Calculated properties

| Crystal | Space group | System | Method | Result |
|---|---|---|---|---|
| WMoGe2Si2 | P4/mmm, #123 | (110) surface plane, 9.2 Å film | DFT (PBEsol) | average DOS within approximately ±0.2 eV of the Fermi level 0.556 states/eV per atom |
| TaIr3Al2 | P4/mmm | - | r2SCAN meta-GGA | cell parameter a 2.914 Å; lattice parameter c 10.03 Å |
| Sc3RuGa2Al3 | P31m, #157 | neutral vacancy on the Al sublattice, 27-atom cell | HSE06 hybrid DFT | average DOS within approximately ±0.4 eV of the Fermi level 0.435 states/eV per atom |
| AgBiF4 | P4/mmm, #123 | (101) surface plane, 6.5 Å film | vdW-DF3-opt2 | E_vac − E_VBM 6.7 eV |